Relaxed structures from a DFT study of these cases:
- tricarbonyl(trimethylenemethane)ruthenium adsorbed on a full inhibitor layer of benzoic acid (bound by PhCOOH → C7H5O2* + ½ H2; 1.9 per nm²) on bare Ru(0001)
- the reaction Ru(tmm)(CO)3 → Ru(tmm)(CO)2* + CO* (Ru(tmm)(CO)3 = tricarbonyl(trimethylenemethane)ruthenium) at a full inhibitor layer of benzoic acid (bound by PhCOOH → C7H5O2* + ½ H2; 1.9 per nm²) on bare Ru(0001)
- the reaction [C7H5O2]* + Ru(tmm)(CO)3 → [C7H5O2]Ru(tmm)(CO)2* + CO (Ru(tmm)(CO)3 = tricarbonyl(trimethylenemethane)ruthenium) at a full inhibitor layer of benzoic acid (bound by PhCOOH → C7H5O2* + ½ H2; 1.9 per nm²) on bare Ru(0001)
- the reaction Ru(tmm)(CO)3 → C7H5O3Ru* + H* (by C-H scission; Ru(tmm)(CO)3 = tricarbonyl(trimethylenemethane)ruthenium) at a full inhibitor layer of benzoic acid (bound by PhCOOH → C7H5O2* + ½ H2; 1.9 per nm²) on bare Ru(0001)
- tricarbonyl(trimethylenemethane)ruthenium adsorbed on a full inhibitor layer of benzoic acid (bound by PhCOOH → C7H5O2* + ½ H2; 1.9 per nm²), less one molecule per cell, on bare Ru(0001)
- the reaction Ru(tmm)(CO)3 → Ru(tmm)(CO)2* + CO* (Ru(tmm)(CO)3 = tricarbonyl(trimethylenemethane)ruthenium) at a full inhibitor layer of benzoic acid (bound by PhCOOH → C7H5O2* + ½ H2; 1.9 per nm²), less one molecule per cell, on bare Ru(0001)

They can include metastable forms and reference structures, such as a clean host or a free molecule. Learned potentials proposed many of the starting structures, and made any amorphous part.

A slab (C28H21O9Ru101), relaxed in r2SCAN+rVV10 with the first 50 atoms held:
159
Lattice="13.485 0 0 -6.7425 11.6784 0 0 0 27.5" pbc="T T F"
Ru 0 1.557 6
Ru 2.697 1.557 6
Ru 5.394 1.557 6
Ru 8.091 1.557 6
Ru 10.788 1.557 6
Ru -1.349 3.893 6
Ru 1.348 3.893 6
Ru 4.045 3.893 6
Ru 6.742 3.893 6
Ru 9.439 3.893 6
Ru -2.697 6.229 6
Ru 0 6.229 6
Ru 2.697 6.229 6
Ru 5.394 6.229 6
Ru 8.091 6.229 6
Ru -4.046 8.564 6
Ru -1.349 8.564 6
Ru 1.348 8.564 6
Ru 4.045 8.564 6
Ru 6.742 8.564 6
Ru -5.394 10.9 6
Ru -2.697 10.9 6
Ru 0 10.9 6
Ru 2.697 10.9 6
Ru 5.394 10.9 6
Ru 1.348 0.779 8.126
Ru 4.045 0.779 8.126
Ru 6.742 0.779 8.126
Ru 9.439 0.779 8.126
Ru 12.136 0.779 8.126
Ru 0 3.114 8.126
Ru 2.697 3.114 8.126
Ru 5.394 3.114 8.126
Ru 8.091 3.114 8.126
Ru 10.788 3.114 8.126
Ru -1.349 5.45 8.126
Ru 1.348 5.45 8.126
Ru 4.045 5.45 8.126
Ru 6.742 5.45 8.126
Ru 9.439 5.45 8.126
Ru -2.697 7.786 8.126
Ru 0 7.786 8.126
Ru 2.697 7.786 8.126
Ru 5.394 7.786 8.126
Ru 8.091 7.786 8.126
Ru -4.046 10.121 8.126
Ru -1.349 10.121 8.126
Ru 1.348 10.121 8.126
Ru 4.045 10.121 8.126
Ru 6.742 10.121 8.126
Ru 2.683 1.565 10.247
Ru 5.396 1.562 10.225
Ru -1.349 3.875 10.248
Ru -2.702 6.227 10.225
Ru 0.016 6.238 10.239
Ru 4.05 8.561 10.225
Ru -2.696 10.882 10.238
Ru 2.682 10.909 10.239
Ru 5.41 10.905 10.247
Ru 0.001 1.557 10.276
Ru 8.082 1.564 10.262
Ru 10.787 1.551 10.259
Ru 1.344 3.897 10.259
Ru 4.047 3.893 10.269
Ru 6.75 3.891 10.255
Ru 9.443 3.891 10.268
Ru 2.711 6.232 10.262
Ru 5.389 6.222 10.255
Ru 8.089 6.236 10.254
Ru -4.047 8.551 10.262
Ru -1.346 8.555 10.263
Ru 1.355 8.566 10.263
Ru 6.744 8.564 10.267
Ru -5.388 10.9 10.259
Ru -0.006 10.902 10.261
Ru 1.333 0.755 12.317
Ru 4.022 0.763 12.281
Ru 6.735 0.762 12.334
Ru 9.411 0.802 12.322
Ru 12.126 0.804 12.316
Ru 0.031 3.108 12.316
Ru 2.705 3.136 12.293
Ru 8.089 3.121 12.284
Ru 10.767 3.105 12.295
Ru -1.322 5.433 12.284
Ru 4.058 5.446 12.287
Ru 6.747 5.449 12.324
Ru 1.389 5.46 12.318
Ru -2.68 7.785 12.335
Ru 0.005 7.819 12.299
Ru 2.691 7.799 12.335
Ru 8.086 7.779 12.285
Ru -4.05 10.082 12.319
Ru -1.316 10.099 12.295
Ru 1.317 10.106 12.296
Ru 4.05 10.148 12.283
Ru 6.762 10.101 12.294
Ru 5.396 3.129 12.363
Ru 9.428 5.438 12.358
Ru 5.412 7.776 12.363
C 3.871 2.15 14.34
C -2.442 4.617 14.334
C -1.305 6.819 14.35
C 5.323 9.588 14.338
C 5.218 0.068 14.354
C 10.746 0.065 14.393
O 1.542 0.567 14.397
C 3.923 0.709 14.395
O 9.597 0.658 14.44
O 11.859 0.716 14.398
O 0.089 3.381 14.397
C 0.086 4.671 14.391
C -1.217 5.377 14.397
O 1.175 5.367 14.433
C 2.847 9.458 14.353
O -4.019 10.316 14.436
C 4.049 10.261 14.397
C -4.08 11.607 14.391
C 6.435 0.83 14.48
C 6.342 2.269 14.473
C 5.071 2.928 14.498
C 9.769 5.272 14.494
C -3.774 6.703 14.486
C 4.196 7.386 14.476
C -2.572 7.495 14.482
C 2.903 8.024 14.481
C 5.402 8.159 14.496
H 2.909 2.615 14.594
H 11.118 3.55 14.583
O 6.761 5.452 14.597
H -0.395 7.375 14.599
H 1.908 9.962 14.603
H 6.205 10.191 14.589
H -1.495 10.681 14.602
H 7.222 2.82 14.799
H 4.231 6.349 14.807
H 8.8 7.193 14.824
H 7.319 0.376 14.912
H 4.971 3.91 14.935
H 8.965 4.695 14.929
H 2.071 7.482 14.914
H 6.305 7.761 14.935
H -2.616 8.491 14.908
C 6.694 5.465 15.753
H 8.001 3.016 17.157
H 9.368 5.064 17.37
Ru 6.541 5.439 17.636
O 3.577 4.671 17.689
C 4.68 4.967 17.662
C 6.271 7.326 17.869
C 7.38 3.38 17.968
O 6.126 8.449 18.016
C 8.722 5.374 18.183
H 6.657 2.677 18.363
C 7.899 4.398 18.826
H 9.052 6.235 18.752
C 6.972 4.922 19.779
H 6.241 4.254 20.218
H 7.268 5.771 20.381

A slab (C28H21O9Ru101), relaxed in r2SCAN+rVV10 with the first 50 atoms held:
159
Lattice="13.485 0 0 -6.7425 11.6784 0 0 0 27.5" pbc="T T F"
Ru 0 1.557 6
Ru 2.697 1.557 6
Ru 5.394 1.557 6
Ru 8.091 1.557 6
Ru 10.788 1.557 6
Ru -1.349 3.893 6
Ru 1.348 3.893 6
Ru 4.045 3.893 6
Ru 6.742 3.893 6
Ru 9.439 3.893 6
Ru -2.697 6.229 6
Ru 0 6.229 6
Ru 2.697 6.229 6
Ru 5.394 6.229 6
Ru 8.091 6.229 6
Ru -4.046 8.564 6
Ru -1.349 8.564 6
Ru 1.348 8.564 6
Ru 4.045 8.564 6
Ru 6.742 8.564 6
Ru -5.394 10.9 6
Ru -2.697 10.9 6
Ru 0 10.9 6
Ru 2.697 10.9 6
Ru 5.394 10.9 6
Ru 1.348 0.779 8.126
Ru 4.045 0.779 8.126
Ru 6.742 0.779 8.126
Ru 9.439 0.779 8.126
Ru 12.136 0.779 8.126
Ru 0 3.114 8.126
Ru 2.697 3.114 8.126
Ru 5.394 3.114 8.126
Ru 8.091 3.114 8.126
Ru 10.788 3.114 8.126
Ru -1.349 5.45 8.126
Ru 1.348 5.45 8.126
Ru 4.045 5.45 8.126
Ru 6.742 5.45 8.126
Ru 9.439 5.45 8.126
Ru -2.697 7.786 8.126
Ru 0 7.786 8.126
Ru 2.697 7.786 8.126
Ru 5.394 7.786 8.126
Ru 8.091 7.786 8.126
Ru -4.046 10.121 8.126
Ru -1.349 10.121 8.126
Ru 1.348 10.121 8.126
Ru 4.045 10.121 8.126
Ru 6.742 10.121 8.126
Ru 2.685 1.568 10.25
Ru 5.398 1.563 10.224
Ru -1.351 3.875 10.25
Ru 6.751 3.892 10.246
Ru -2.702 6.229 10.221
Ru 0.015 6.237 10.237
Ru 5.39 6.221 10.246
Ru 8.085 6.236 10.243
Ru 4.049 8.557 10.222
Ru -2.695 10.884 10.237
Ru 2.683 10.908 10.236
Ru 5.411 10.903 10.249
Ru 0.001 1.556 10.278
Ru 8.082 1.563 10.26
Ru 10.788 1.551 10.263
Ru 1.344 3.895 10.262
Ru 4.046 3.891 10.274
Ru 9.445 3.89 10.271
Ru 2.709 6.232 10.262
Ru -4.046 8.554 10.262
Ru -1.347 8.554 10.265
Ru 1.356 8.565 10.264
Ru 6.743 8.567 10.272
Ru -5.388 10.9 10.262
Ru -0.006 10.904 10.263
Ru 1.339 0.761 12.319
Ru 4.03 0.768 12.28
Ru 6.742 0.764 12.338
Ru 9.419 0.794 12.322
Ru 12.13 0.793 12.32
Ru 0.022 3.109 12.319
Ru 2.706 3.14 12.299
Ru 8.077 3.138 12.289
Ru 10.763 3.104 12.299
Ru -1.328 5.438 12.282
Ru 6.747 5.449 12.28
Ru 1.382 5.455 12.321
Ru 4.079 5.451 12.292
Ru -2.685 7.791 12.341
Ru 0.003 7.819 12.3
Ru 2.688 7.79 12.339
Ru 8.08 7.759 12.29
Ru -4.048 10.092 12.323
Ru -1.315 10.101 12.295
Ru 1.318 10.104 12.295
Ru 4.05 10.136 12.275
Ru 6.767 10.098 12.299
Ru 5.404 3.149 12.378
Ru 9.412 5.437 12.351
Ru 5.428 7.761 12.376
C 3.926 2.187 14.35
C -2.495 4.671 14.327
C 2.84 9.423 14.348
C 5.322 9.487 14.35
C 5.239 0.081 14.352
O 1.569 0.61 14.398
O 9.621 0.594 14.424
C 3.954 0.742 14.395
O 11.882 0.654 14.405
O 0.032 3.385 14.402
C 0.043 4.675 14.393
C -1.249 5.4 14.395
O 1.142 5.356 14.431
C -1.306 6.845 14.35
C 4.062 10.196 14.391
O -4 10.355 14.433
C -4.055 11.647 14.391
C 4.029 11.677 14.387
C 6.468 0.822 14.485
C 6.397 2.261 14.488
C 5.141 2.945 14.522
C 9.731 5.356 14.482
C -3.775 6.789 14.477
C 4.133 7.32 14.487
C -2.556 7.548 14.489
C 2.86 7.99 14.487
C 5.361 8.056 14.522
H 2.972 2.665 14.604
H 11.037 3.602 14.57
H -0.385 7.38 14.604
H 1.915 9.951 14.597
H 6.218 10.068 14.604
H -1.49 10.693 14.6
H 7.283 2.807 14.806
H 4.149 6.281 14.811
H 8.803 7.295 14.804
H 7.345 0.349 14.914
H 8.902 4.81 14.908
H 2.01 7.47 14.912
H -2.576 8.542 14.919
H 5.086 3.933 14.96
H 6.237 7.602 14.966
H 9.079 2.276 16.068
O 6.713 5.38 16.208
H 10.72 2.705 16.754
C 9.656 2.589 16.929
C 7.485 4.949 16.945
H 7.162 1.93 17.609
O -2.481 6.219 17.593
C 10.144 5.501 17.825
C 9.221 2.205 18.234
Ru 8.749 4.233 18.174
C 7.805 2.216 18.434
H 11.058 2.872 19.17
C 9.992 2.747 19.308
H 7.415 2.038 19.428
C 8.007 5.073 19.727
H 9.655 2.591 20.325
O 7.582 5.543 20.678

A slab (C21H15O6Ru100), relaxed in r2SCAN+rVV10 with the first 50 atoms held:
142
Lattice="13.485 0 0 -6.7425 11.6784 0 0 0 22.5" pbc="T T F"
Ru 0 1.557 6
Ru 2.697 1.557 6
Ru 5.394 1.557 6
Ru 8.091 1.557 6
Ru 10.788 1.557 6
Ru -1.349 3.893 6
Ru 1.348 3.893 6
Ru 4.045 3.893 6
Ru 6.742 3.893 6
Ru 9.439 3.893 6
Ru -2.697 6.229 6
Ru 0 6.229 6
Ru 2.697 6.229 6
Ru 5.394 6.229 6
Ru 8.091 6.229 6
Ru -4.046 8.564 6
Ru -1.349 8.564 6
Ru 1.348 8.564 6
Ru 4.045 8.564 6
Ru 6.742 8.564 6
Ru -5.394 10.9 6
Ru -2.697 10.9 6
Ru 0 10.9 6
Ru 2.697 10.9 6
Ru 5.394 10.9 6
Ru 1.348 0.779 8.126
Ru 4.045 0.779 8.126
Ru 6.742 0.779 8.126
Ru 9.439 0.779 8.126
Ru 12.136 0.779 8.126
Ru 0 3.114 8.126
Ru 2.697 3.114 8.126
Ru 5.394 3.114 8.126
Ru 8.091 3.114 8.126
Ru 10.788 3.114 8.126
Ru -1.349 5.45 8.126
Ru 1.348 5.45 8.126
Ru 4.045 5.45 8.126
Ru 6.742 5.45 8.126
Ru 9.439 5.45 8.126
Ru -2.697 7.786 8.126
Ru 0 7.786 8.126
Ru 2.697 7.786 8.126
Ru 5.394 7.786 8.126
Ru 8.091 7.786 8.126
Ru -4.046 10.121 8.126
Ru -1.349 10.121 8.126
Ru 1.348 10.121 8.126
Ru 4.045 10.121 8.126
Ru 6.742 10.121 8.126
Ru 5.39 1.564 10.231
Ru 1.343 3.899 10.248
Ru 9.439 3.895 10.246
Ru -2.698 6.237 10.238
Ru 2.698 6.233 10.234
Ru -5.391 10.897 10.247
Ru -2.691 10.889 10.244
Ru 0.008 10.909 10.235
Ru 2.699 10.908 10.249
Ru 5.393 10.891 10.249
Ru 0.007 1.546 10.258
Ru 2.692 1.564 10.261
Ru 8.089 1.555 10.259
Ru 10.788 1.556 10.261
Ru -1.353 3.903 10.26
Ru 4.043 3.893 10.254
Ru 6.741 3.892 10.255
Ru -0.008 6.239 10.251
Ru 5.395 6.228 10.254
Ru 8.084 6.227 10.251
Ru -4.042 8.549 10.251
Ru -1.35 8.571 10.26
Ru 1.354 8.566 10.25
Ru 4.046 8.556 10.261
Ru 6.738 8.555 10.25
Ru 1.357 0.742 12.312
Ru 12.123 0.748 12.289
Ru 4.047 0.829 12.33
Ru 9.475 0.788 12.339
Ru -0.026 3.059 12.3
Ru 2.686 3.156 12.32
Ru 5.41 3.161 12.306
Ru 8.122 3.158 12.282
Ru 10.75 3.152 12.276
Ru 6.754 5.444 12.301
Ru 9.415 5.442 12.293
Ru 1.346 5.478 12.344
Ru 4.099 5.454 12.285
Ru -2.724 7.749 12.291
Ru 8.087 7.739 12.284
Ru 2.72 7.802 12.296
Ru 5.385 7.775 12.303
Ru -4.086 10.044 12.286
Ru 1.381 10.128 12.28
Ru 4.039 10.065 12.277
Ru 6.721 10.079 12.283
Ru 6.773 0.823 12.358
Ru -1.366 5.455 12.374
Ru 0.024 7.829 12.385
Ru -1.335 10.137 12.354
O 11.993 0.6 14.332
O 1.616 0.467 14.386
O 9.763 0.781 14.442
C 5.786 1.677 14.431
O 0.157 2.772 14.38
O 2.345 3.394 14.405
C 1.081 3.663 14.398
C 0.629 5.055 14.431
O -4.427 9.997 14.376
C -4.187 11.269 14.384
C -2.757 11.664 14.397
C 6.774 0.655 14.514
C 4.38 1.349 14.451
C -0.814 5.275 14.49
C 1.573 6.117 14.469
C -1.28 6.611 14.512
C 1.064 7.467 14.481
C -0.339 7.703 14.535
C -1.767 10.596 14.455
C -0.391 10.959 14.485
H 6.078 2.688 14.716
H 3.659 2.086 14.774
H 2.583 5.918 14.806
H -2.295 6.812 14.847
H 1.732 8.26 14.808
H 0.354 10.23 14.794
H 7.768 0.885 14.871
H -1.417 4.476 14.902
H -2.118 9.669 14.889
C 10.913 0.697 14.981
H -0.678 8.621 14.977
H -0.325 0.863 16.383
C 11.024 0.721 16.454
H 8.909 0.596 16.801
C 12.293 0.812 17.032
C 9.887 0.664 17.261
C 12.415 0.847 18.412
C 10.018 0.693 18.641
H -0.089 0.923 18.864
C 11.281 0.786 19.217
H 9.137 0.644 19.269
H 11.382 0.811 20.296

A slab (C28H21O9Ru101), relaxed in r2SCAN+rVV10 with the first 50 atoms held:
159
Lattice="13.485 0 0 -6.7425 11.6784 0 0 0 27.5" pbc="T T F"
Ru 0 1.557 6
Ru 2.697 1.557 6
Ru 5.394 1.557 6
Ru 8.091 1.557 6
Ru 10.788 1.557 6
Ru -1.349 3.893 6
Ru 1.348 3.893 6
Ru 4.045 3.893 6
Ru 6.742 3.893 6
Ru 9.439 3.893 6
Ru -2.697 6.229 6
Ru 0 6.229 6
Ru 2.697 6.229 6
Ru 5.394 6.229 6
Ru 8.091 6.229 6
Ru -4.046 8.564 6
Ru -1.349 8.564 6
Ru 1.348 8.564 6
Ru 4.045 8.564 6
Ru 6.742 8.564 6
Ru -5.394 10.9 6
Ru -2.697 10.9 6
Ru 0 10.9 6
Ru 2.697 10.9 6
Ru 5.394 10.9 6
Ru 1.348 0.779 8.126
Ru 4.045 0.779 8.126
Ru 6.742 0.779 8.126
Ru 9.439 0.779 8.126
Ru 12.136 0.779 8.126
Ru 0 3.114 8.126
Ru 2.697 3.114 8.126
Ru 5.394 3.114 8.126
Ru 8.091 3.114 8.126
Ru 10.788 3.114 8.126
Ru -1.349 5.45 8.126
Ru 1.348 5.45 8.126
Ru 4.045 5.45 8.126
Ru 6.742 5.45 8.126
Ru 9.439 5.45 8.126
Ru -2.697 7.786 8.126
Ru 0 7.786 8.126
Ru 2.697 7.786 8.126
Ru 5.394 7.786 8.126
Ru 8.091 7.786 8.126
Ru -4.046 10.121 8.126
Ru -1.349 10.121 8.126
Ru 1.348 10.121 8.126
Ru 4.045 10.121 8.126
Ru 6.742 10.121 8.126
Ru 5.407 1.579 10.242
Ru 1.343 3.896 10.246
Ru 4.059 3.882 10.241
Ru 6.723 3.906 10.217
Ru 0.011 6.241 10.243
Ru 2.697 6.237 10.225
Ru 5.398 6.234 10.212
Ru 4.045 8.557 10.25
Ru 6.737 8.575 10.248
Ru -5.394 10.908 10.24
Ru -2.682 10.885 10.247
Ru -0.009 10.889 10.236
Ru 2.69 10.904 10.234
Ru 5.396 10.905 10.243
Ru 10.786 1.545 10.257
Ru -0.003 1.554 10.259
Ru 2.683 1.573 10.256
Ru 8.088 1.561 10.254
Ru -1.347 3.889 10.255
Ru 9.43 3.912 10.265
Ru -2.698 6.22 10.266
Ru 8.095 6.212 10.27
Ru -4.034 8.559 10.266
Ru -1.35 8.571 10.251
Ru 1.35 8.564 10.266
Ru 9.448 0.725 12.302
Ru 1.332 0.781 12.309
Ru 4.021 0.788 12.263
Ru 6.768 0.793 12.339
Ru 12.109 0.751 12.305
Ru -0.017 3.097 12.3
Ru 2.68 3.142 12.288
Ru 8.079 3.1 12.332
Ru 10.797 3.089 12.282
Ru -1.353 5.432 12.321
Ru 1.424 5.415 12.286
Ru 2.708 7.829 12.28
Ru 5.381 7.835 12.269
Ru 8.075 7.835 12.288
Ru -4.075 10.105 12.293
Ru 1.377 10.102 12.266
Ru 4.035 10.068 12.264
Ru 6.7 10.118 12.267
Ru 5.429 3.112 12.401
Ru 9.44 5.441 12.427
Ru 4.08 5.495 12.366
Ru 6.726 5.517 12.382
Ru -2.702 7.788 12.363
Ru 0.058 7.831 12.403
Ru -1.35 10.167 12.363
C 9.287 3.68 13.893
C 7.499 6.473 14.02
C 4.051 6.041 14.158
O 1.738 4.735 14.32
C 3.925 0.436 14.379
O 9.647 0.454 14.378
O 1.532 0.648 14.385
O 11.887 0.656 14.353
C 4.114 1.848 14.398
O 10.295 3.113 14.37
O -0.038 3.348 14.405
C 0.463 4.525 14.383
C -0.388 5.739 14.394
O 7.667 7.616 14.446
O -4.294 10.26 14.38
C -1.679 11.19 14.392
C -4.182 11.55 14.368
C 6.381 0.089 14.488
C 6.565 1.484 14.475
C 5.433 2.413 14.48
C -1.79 5.604 14.466
C -2.619 6.782 14.455
C 0.231 7.057 14.465
C -2.048 8.07 14.484
C -0.599 8.205 14.521
H 3.255 2.468 14.659
Ru 7.705 4.641 14.694
H 7.529 1.843 14.798
H -2.179 4.662 14.817
H -3.64 6.69 14.78
H 1.247 7.108 14.84
H -2.694 8.858 14.846
H 0.467 11.152 14.826
H -0.171 9.108 14.936
C 10.779 0.562 14.954
H -1.853 10.289 14.962
H 5.529 3.325 15.059
O 3.985 6.375 15.265
C 10.816 0.577 16.43
C 8.83 5.528 16.381
H 8.728 6.606 16.433
H -0.603 1.139 16.479
H 9.83 5.125 16.49
C 6.453 5.258 16.471
H 6.304 6.329 16.501
C 7.929 3.343 16.567
H 5.565 4.653 16.617
H 8.755 0.032 16.656
H 7.097 2.663 16.708
H 8.924 2.924 16.655
C 7.73 4.724 16.792
C 12.008 0.912 17.078
C 9.672 0.285 17.174
C 12.043 0.96 18.463
C 9.718 0.326 18.559
H -0.521 1.226 18.968
H 8.831 0.095 19.138
C 10.903 0.666 19.204
H 10.937 0.702 20.287

A slab (C28H21O9Ru101), relaxed in r2SCAN+rVV10 with the first 50 atoms held:
159
Lattice="13.485 0 0 -6.7425 11.6784 0 0 0 27.5" pbc="T T F"
Ru 0 1.557 6
Ru 2.697 1.557 6
Ru 5.394 1.557 6
Ru 8.091 1.557 6
Ru 10.788 1.557 6
Ru -1.349 3.893 6
Ru 1.348 3.893 6
Ru 4.045 3.893 6
Ru 6.742 3.893 6
Ru 9.439 3.893 6
Ru -2.697 6.229 6
Ru 0 6.229 6
Ru 2.697 6.229 6
Ru 5.394 6.229 6
Ru 8.091 6.229 6
Ru -4.046 8.564 6
Ru -1.349 8.564 6
Ru 1.348 8.564 6
Ru 4.045 8.564 6
Ru 6.742 8.564 6
Ru -5.394 10.9 6
Ru -2.697 10.9 6
Ru 0 10.9 6
Ru 2.697 10.9 6
Ru 5.394 10.9 6
Ru 1.348 0.779 8.126
Ru 4.045 0.779 8.126
Ru 6.742 0.779 8.126
Ru 9.439 0.779 8.126
Ru 12.136 0.779 8.126
Ru 0 3.114 8.126
Ru 2.697 3.114 8.126
Ru 5.394 3.114 8.126
Ru 8.091 3.114 8.126
Ru 10.788 3.114 8.126
Ru -1.349 5.45 8.126
Ru 1.348 5.45 8.126
Ru 4.045 5.45 8.126
Ru 6.742 5.45 8.126
Ru 9.439 5.45 8.126
Ru -2.697 7.786 8.126
Ru 0 7.786 8.126
Ru 2.697 7.786 8.126
Ru 5.394 7.786 8.126
Ru 8.091 7.786 8.126
Ru -4.046 10.121 8.126
Ru -1.349 10.121 8.126
Ru 1.348 10.121 8.126
Ru 4.045 10.121 8.126
Ru 6.742 10.121 8.126
Ru 5.391 1.56 10.233
Ru 1.351 3.895 10.24
Ru 4.056 3.893 10.242
Ru 9.426 3.896 10.241
Ru -0.005 6.24 10.246
Ru 2.697 6.233 10.225
Ru 5.39 6.221 10.246
Ru 8.084 6.201 10.239
Ru 6.731 8.549 10.25
Ru -4.029 8.557 10.24
Ru 1.349 8.564 10.244
Ru -5.39 10.901 10.234
Ru -2.687 10.896 10.242
Ru 0.001 10.901 10.227
Ru 2.701 10.903 10.235
Ru 5.394 10.888 10.242
Ru 0.008 1.545 10.251
Ru 10.793 1.546 10.253
Ru 2.694 1.563 10.256
Ru 8.091 1.56 10.26
Ru -1.336 3.908 10.253
Ru 6.756 3.91 10.263
Ru -2.708 6.224 10.257
Ru -1.348 8.573 10.268
Ru 4.039 8.551 10.263
Ru 1.355 0.748 12.303
Ru 9.463 0.729 12.303
Ru 12.128 0.731 12.286
Ru 4.042 0.835 12.327
Ru 6.769 0.815 12.336
Ru 0 3.058 12.29
Ru 5.428 3.125 12.301
Ru 10.831 3.099 12.264
Ru 2.701 3.163 12.311
Ru 4.038 5.425 12.324
Ru -1.332 5.472 12.343
Ru 1.351 5.475 12.341
Ru -2.695 7.773 12.282
Ru 2.678 7.818 12.281
Ru 5.361 7.836 12.337
Ru 8.105 7.806 12.251
Ru -4.08 10.066 12.271
Ru 1.376 10.121 12.261
Ru 4.039 10.061 12.264
Ru 6.718 10.096 12.269
Ru 8.121 3.122 12.372
Ru 0.026 7.828 12.392
Ru -1.334 10.141 12.361
Ru 6.74 5.449 12.508
Ru 9.45 5.435 12.48
C 5.326 6.173 13.759
C 8.202 6.317 13.93
C 9.52 3.632 13.957
O 11.959 0.561 14.329
O 10.586 3.091 14.341
O 8.195 7.51 14.324
O -4.489 10.015 14.336
O 9.718 0.435 14.377
O 1.587 0.491 14.377
C 4.327 1.33 14.444
C 5.721 1.658 14.36
O 0.182 2.806 14.362
O 2.371 3.426 14.405
C 1.108 3.695 14.392
C 0.656 5.088 14.429
C -4.232 11.278 14.373
C -2.801 11.649 14.399
C 6.724 0.655 14.485
C -0.787 5.302 14.477
C 1.598 6.151 14.466
C -1.258 6.631 14.518
C 1.08 7.501 14.478
C -0.326 7.727 14.543
C -1.807 10.585 14.465
C -0.433 10.955 14.498
H 6.023 2.688 14.569
H 7.715 0.911 14.838
H 3.609 2.072 14.761
H -1.402 4.487 14.839
Ru 8.11 4.597 14.825
H 2.608 5.965 14.813
H -2.283 6.821 14.832
H 1.743 8.295 14.811
H 0.316 10.238 14.823
C 10.858 0.513 14.943
O 5.059 6.388 14.911
H -2.157 9.653 14.89
H -0.672 8.642 14.985
C 10.907 0.549 16.418
H -0.529 1.168 16.43
C 6.785 3.767 16.435
H 5.792 4.204 16.43
H 6.881 6.44 16.517
H 6.843 2.692 16.558
C 7.836 5.935 16.592
H 9.3 2.896 16.71
C 9.176 3.971 16.667
H 2.122 11.621 16.678
H 8.705 6.555 16.771
C 7.891 4.548 16.89
H 10.065 4.561 16.858
C 12.093 0.936 17.045
C 9.777 0.245 17.179
C 12.135 1.033 18.428
C 9.83 0.332 18.562
H -0.435 1.343 18.918
H 8.955 0.093 19.154
C 11.008 0.732 19.186
H 11.046 0.808 20.266
